| Crystal | Case | Functional | Remark | C 1s XPS binding energy referred to the vacuum level of the surface before adsorption and calibrated to a single measured peak [eV] |
|---|---|---|---|---|
| amorphous SiO2 bearing 4.1 OH groups per square nanometer | C atom (in C7H6O; bonded to H, O and C, and to O of the surface) of reacted benzaldehyde (inserted into a surface Si-O bond), adsorbate coverage of 0.69 per nm² | r2SCAN ΔSCF on r2SCAN+rVV10 geometries | its lab check passed, but had no case like this; one small patch, and a learned potential made the glass; the surface is metastable, as it has a lower form; other products may be lower | 294.06 |